Simulation summary

| Compound | Space group | Theory | Remark | top zone-centre optical mode [1/cm] |
|---|---|---|---|---|
| Bi2In6Co | P-62m | MACE-MPA-0 (machine-learned potential) | without LO-TO splitting | 162 |